First-principles data

| formula | method | result |
|---|---|---|
| film of Pnma BaI2(100) on P-43m Cu3VSe4(100) | r2SCAN+rVV10 | shortest interatomic distance across the interface 2.46 angstrom |
| Fm-3m Rh2P(111) on R-3m Ba3Nb2O8(0001) | r2SCAN+rVV10 | shortest interatomic distance across the interface 2.20 angstrom; interface dipole 2.41 eV |